{"formula": "GaN", "case": "(P_N + Fe_Ga) complex, charge -1, Cs symmetry, local vibrational mode: the 3rd highest of 3, in a phonon gap", "xc": "DFT (r2SCAN)", "mode kinetic energy fraction on the defect P": 0.72, "fraction of the mode's kinetic energy on a Ga atom 2.20 Å from the defect's P atom (larger fraction of 2 such atoms)": 0.10, "kinetic energy fraction of the mode localized on a Fe neighbor at 2.21 Å from the defect P": 0.09, "mode KE fraction on one Ga at 2.20 Å from defect P (lower of 2 values)": 0.06, "polar angle θ of the displacement relative to c (defect P) [degrees]": 26}
{"formula": "HfO2", "sg": "Pca21", "case": "N on O's site next to Y on Hf's site, charge +1, at a 3-fold site of O, C1 symmetry, local vibrational mode: the only one, mainly a stretch of O-N", "xc": "DFT (r2SCAN)", "mode kinetic energy fraction on the defect N": 0.56, "mode kinetic energy fraction on O at 1.38 Å from the defect's N": 0.43}
{"formula": "4H-SiC", "sg": "P6₃mc, #186", "case": "(Nᵢ + P_Si) complex, 4H polytype, charge +1, C1 symmetry, local vibrational mode: the 2nd highest of 4, mainly a stretch of C-P", "xc": "DFT (r2SCAN)", "kinetic energy fraction of the mode localized on a C neighbor at 1.36 Å from the defect N": 0.78, "mode kinetic energy fraction on the defect P": 0.11, "fractional contribution to the mode kinetic energy from a Si atom in the neighbourhood of the defect": 0.08}